Simulation summary

At the LDA level, Ti4RuPtSi4 (C2/m, monoclinic) (remark: doubtful: it includes the strain energy of another functional's geometry) shows an E_mix (ref. Ti2RuSi2 and Ti2PtSi2, both Immm) of 3.567 meV per atom.